Calculated properties

Compound & System & Method & Remark & Result \\
\hline
elementary step AlHCl$_2$* → AlHCl* + Cl* on D0₂₃-type ZrAl$_3$(110) with Al termination & - & harmonic transition-state theory on r2SCAN+rVV10//rev-vdW-DF2 & the same calculation in rev-vdW-DF2 missed its lab check on barriers & base-10 logarithm of the forward reaction rate constant in s⁻¹ at 200 °C 9.3; base-10 logarithm of the forward reaction rate constant in s⁻¹ at 300 °C 9.9; base-10 logarithm of the forward reaction rate constant in s⁻¹ at 400 °C 10.3; log10(k$_{rev}$/s⁻¹) at 300 °C, per site at unit coverages 11.0; log10 of the probability of reaction per surface impingement from the gas at 300 °C 0.0 \\
the reaction acac* + H2O2* → Hacac* + OOH* on Co(0001) & Hacac: acetylacetone (enol), acac: acetylacetonate & harmonic transition-state theory on rev-vdW-DF2 & this method missed its lab check on barriers; only an estimate, as no saddle converged; a reactant or product has no intact minimum; further bonds break past the saddle & log10 of the forward reaction rate per site in s⁻¹ at unit coverages and 200 °C 6.0; log10 of the forward reaction rate per site in s⁻¹ at unit coverages and 300 °C 6.9; log10 of the forward reaction rate per site in s⁻¹ at unit coverages and 400 °C 7.6 \\
the reaction SiICH2CHCH2* → SiCH2CHCH2* + I* on Ni/Si-terminated NiSi(010) (axes b < a < c) & - & harmonic transition-state theory on rev-vdW-DF2 & this method missed its lab check on barriers & base-10 logarithm of the forward reaction rate constant in s⁻¹ at 200 °C 11.0; base-10 logarithm of the forward reaction rate constant in s⁻¹ at 300 °C 11.2; base-10 logarithm of the forward reaction rate constant in s⁻¹ at 400 °C 11.4; log10(k$_{rev}$/s⁻¹) at 300 °C, per site at unit coverages 10.6 \\
reaction RhF5* → RhF4* + F* on Si-terminated MnP-type RhSi(011) (axes b < a < c) precovered with 7.6 F per nm² & lateral cell area: 1.58 nm² & harmonic transition-state theory on r2SCAN+rVV10//rev-vdW-DF2 & the same calculation in rev-vdW-DF2 missed its lab check on clean surfaces' barriers; the surface itself rearranges; the layer rearranges into a higher form than its reference, and a lower one may exist; an adsorbed state may be short-lived; the search may have missed a lower arrangement of the layer & base-10 logarithm of the forward reaction rate constant in s⁻¹ at 200 °C 10.9; base-10 logarithm of the forward reaction rate constant in s⁻¹ at 300 °C 11.3; base-10 logarithm of the forward reaction rate constant in s⁻¹ at 400 °C 11.5 \\
the reaction Ru(tmm)(CO)3* → Ru(tmm)(CO)2* + CO* on Al-terminated RuAl(100) precovered with 5.0 C2H5 per nm² & 1.61 nm² cell, tmm: trimethylenemethane & harmonic transition-state theory on r2SCAN+rVV10//rev-vdW-DF2 & the same calculation in rev-vdW-DF2 missed its lab check on clean surfaces' barriers; DFT didn't follow the whole path; may be too fast, as any rise to the separated fragments isn't counted & base-10 logarithm of the forward reaction rate constant in s⁻¹ at 200 °C -11.3; base-10 logarithm of the forward reaction rate constant in s⁻¹ at 300 °C -7.6; base-10 logarithm of the forward reaction rate constant in s⁻¹ at 400 °C -5.0; log10 of the reactive sticking probability at 300 °C, assuming no blocking by the layer -21.3 \\
reaction RuCp2* → Ru(Cp)* + (Cp)* on Ru(10-15) precovered with 11.8 H per nm² & lateral cell area: 1.69 nm² & harmonic transition-state theory on RPBE//rev-vdW-DF2 & an adsorbate's ring lies on the surface, and has nearly left its metal; may be too fast, as any rise to the separated fragments isn't counted; the reactant is unbound in this method, so this means little & base-10 logarithm of the forward reaction rate constant in s⁻¹ at 200 °C 12.6; base-10 logarithm of the forward reaction rate constant in s⁻¹ at 300 °C 12.7; base-10 logarithm of the forward reaction rate constant in s⁻¹ at 400 °C 12.8 \\
decomposition of surface-bound CH$_3$C(C)NH$_2$ to surface-bound CH$_3$C(C)NH and hydrogen adatom on Pt(111) & - & harmonic transition-state theory on rev-vdW-DF2 & this method missed its lab check on barriers & base-10 logarithm of the forward reaction rate constant in s⁻¹ at 200 °C 3.6; base-10 logarithm of the forward reaction rate constant in s⁻¹ at 300 °C 5.3; base-10 logarithm of the forward reaction rate constant in s⁻¹ at 400 °C 6.5; log10(k$_{rev}$/s⁻¹) at 300 °C, per site at unit coverages 9.3 \\
PF$_3$(a) → PF$_2$(a) + F(a) on the Al-terminated (100) face of NiAl & - & harmonic transition-state theory on r2SCAN+rVV10//rev-vdW-DF2 & the same calculation in rev-vdW-DF2 missed its lab check on barriers; further bonds break past the saddle & base-10 logarithm of the forward reaction rate constant in s⁻¹ at 200 °C 12.1; base-10 logarithm of the forward reaction rate constant in s⁻¹ at 300 °C 12.3; base-10 logarithm of the forward reaction rate constant in s⁻¹ at 400 °C 12.4; log10 of the probability of reaction per surface impingement from the gas at 300 °C 0.0 \\
the reaction SiH(CH3)3* → Si(CH3)3* + H* on Ir(111) precovered with 2.5 Me-amd per nm² & 1.61 nm² cell, Me-amd: N,N'-dimethylacetamidinate & harmonic transition-state theory on r2SCAN+rVV10//rev-vdW-DF2 & the same calculation in rev-vdW-DF2 missed its lab check on clean surfaces' barriers; the path may rise further; only an estimate, as no saddle converged; may be too fast, as any rise to the separated fragments isn't counted & base-10 logarithm of the forward reaction rate constant in s⁻¹ at 200 °C 11.7; base-10 logarithm of the forward reaction rate constant in s⁻¹ at 300 °C 11.8; base-10 logarithm of the forward reaction rate constant in s⁻¹ at 400 °C 11.9; log10 of the reactive sticking probability at 300 °C, assuming no blocking by the layer -0.1 \\
reaction Al(N(CH3)2)3* → Al(N(CH3)2)2* + N(CH3)2* on Al/Cu-terminated η2-CuAl(001) (axes b < c < a) & - & harmonic transition-state theory on rev-vdW-DF2 & this method missed its lab check on barriers & base-10 logarithm of the forward reaction rate constant in s⁻¹ at 200 °C 4.0; base-10 logarithm of the forward reaction rate constant in s⁻¹ at 300 °C 5.6; base-10 logarithm of the forward reaction rate constant in s⁻¹ at 400 °C 6.8; log10(k$_{rev}$/s⁻¹) at 300 °C, per site at unit coverages 4.0; log10 of the probability of reaction per surface impingement from the gas at 300 °C 0.0 \\
Cl elimination from adsorbed Si$_2$Cl$_6$ to adsorbed SiCl$_2$SiCl$_3$ on Si-terminated IrSi(011) (lattice axes b < a < c) carrying 10.2 P/nm² & lateral cell area: 1.57 nm² & harmonic transition-state theory on rev-vdW-DF2 & this method missed its lab check on clean surfaces' barriers; the saddle has no imaginary mode on a rigid slab; DFT didn't follow the whole path & base-10 logarithm of the forward reaction rate constant in s⁻¹ at 200 °C 5.9; base-10 logarithm of the forward reaction rate constant in s⁻¹ at 300 °C 7.0; base-10 logarithm of the forward reaction rate constant in s⁻¹ at 400 °C 7.9; log10 of the probability of reaction per surface impingement from the gas at 300 °C -5.7 \\
dissociation of adsorbed Al(CH$_3$)$_2$Cl into Al(CH$_3$)$_2$* and Cl* on Al-terminated Al$_3$Ti(110) bearing 3.6 N(CH$_3$)$_2$ per nm² & lateral cell area: 1.4 nm² & harmonic transition-state theory on rev-vdW-DF2 & this method missed its lab check on clean surfaces' barriers; an adsorbed state may be short-lived; the layer rearranges into a higher form than its reference, and a lower one may exist; may be too fast, as any rise to the separated fragments isn't counted & base-10 logarithm of the forward reaction rate constant in s⁻¹ at 200 °C 6.3; base-10 logarithm of the forward reaction rate constant in s⁻¹ at 300 °C 7.0; base-10 logarithm of the forward reaction rate constant in s⁻¹ at 400 °C 7.5 \\